Simulation summary

| Crystal | Symmetry | Theory | Electron effective mass [m_0] |
|---|---|---|---|
| FrHBrCl | Pm | r²SCAN+rVV10 | 0.44 |
| C7H6BNO2 | P21/c, #14 | r²SCAN+rVV10 | 4.60 |